## H/Si(001)-(2×1), reaction PH3(g) + H* → PH2* + H2(g) (exchange with a surface group; the two bonds swap partners) at a surface Si atom, in-plane supercell area 2.36 nm²
r²SCAN+rVV10 results
P-Si distance at the transition state (a bond that the reaction forms): 2.37 Å
H-H distance at the transition state (a bond that the reaction forms): 1.24 Å
P-H distance at the transition state (a bond that the reaction breaks): 1.55 Å
Si-H distance at the transition state (a bond that the reaction breaks): 1.78 Å
lower bound on the transition state's imaginary frequency: 1390 cm-1